Formula, Symmetry, Case, Functional, Remark, Computed widest gap in the density of states around E_F [eV], Computed HOMO-LUMO energy gap ΔE_HL [eV]
LiLa2RuO6, P21/c, "neutral O interstitial, 40-atom cell", DFT-r2SCAN, not the ground state, 1.054, 1.054
Lu2Sn2O7, Fd-3m, -, r²SCAN+rVV10, -, 3.452, 3.452